CuAcAs2(051) slab (space group No. 44)
functional: r2SCAN+rVV10
surface energy per unit area: 1.05 J m⁻²

In8Cu16PbB7Se31Cl (space group No. 1)
functional: r2SCANh
V/N: 21.2 Å3/atom

Sc2Ca2O5 (space group No. 63)
functional: hybrid DFT (HSE06)
calculated electronic band gap: 4.91 eV

Hf5GaLa3Se3S10 (space group No. 12)
functional: DFT (r2SCAN)
formation energy: -1.89 eV per atom

Ta4Ag3Al4C2 (space group P-3m1)
functional: DFT (r2SCAN)
fully quasi-harmonic mean linear thermal expansivity at T = 300 K computed with r2SCAN: 10.7 10⁻⁶/K
absolute ratio of negative- to positive-Grüneisen mode contributions to thermal expansion at 300 K, calculated with r²SCAN: 0.00 %
lowest principal thermal expansivity at 300 K from r²SCAN: 9.7 10⁻⁶/K
highest linear thermal expansivity over all directions at 300 K from r2SCAN: 10.9 10⁻⁶/K

CuCaSbS3(110) slab (space group No. 31), slab: large
functional: the study of adsorption in HSE06 (starting from r2SCAN+rVV10's structures)
CO adsorption energy (HSE06): -0.54 eV

WSi2O7 (space group No. 90)
functional: DFT (r2SCAN)
ρ: 3.89 g/cm3
energy relative to competing phases: 42 meV per atom
atomisation energy per atom: 6.41 eV per atom

Mn2FeRh3 (space group P-3m1), (10-10) surface
functional: DFT (r2SCAN)
E_vac − EF: 4.17 eV